DFT results

Crystal  Symmetry  System  Method  Remark  Result
Sr2HfAlO6  Fm-3m  -  DFT (r2SCAN)  -  electron-phonon coupling strength λ 0.146; mean free path of electrons at 300 K 6.978 nm
In3P2As  Pmm2  -  PET-OMAD-S (machine-learned potential)  -  bulk modulus B 61 GPa
Cd2SnGeN4  I-4  keeping the Zn2SnGeN4 lattice  DFT (r2SCAN)  doubtful  one-third of the trace of the high-frequency dielectric tensor 6.400; static refractive index n(0) averaged over directions 2.530
CaAuZn2Sn  I4mm  -  hybrid DFT (HSE06)  -  E_form -0.42 eV atom⁻¹
SrHN  I4mm  -  PET-OMAD-S (machine-learned potential)  -  cell volume per atom 13.9 Å3/atom
ZrSi2C3  Imm2  -3% uniaxial strain along [010]  hybrid DFT (HSE06)  -  cell length a 3.205 Å; b-axis lattice constant 9.614 Å; c-axis lattice parameter 4.658 Å; calculated density 4.245 g/cm^3; mean nearest-neighbour (NN) spacing 1.921 Å; minimum first-shell distance around C 1.876 Å
Mg4GeSe5  I4/m  -  PET-OMAD-S (machine-learned potential)  -  G_VRH 39.25 GPa; polycrystalline Young's modulus (Hill) 97.10 GPa; Γ-point frequency of the computational cell's topmost phonon branch 227.6 1/cm; Poisson's ratio (Voigt–Reuss–Hill average) 0.237; vL (polycrystal) 4.995 km/s; polycrystalline transverse sound velocity 2.933 km/s
TaTiSiC3  P3m1  -  SCAN+rVV10  -  average DOS within approximately ±0.2 eV of the Fermi level 0.470 states/eV per atom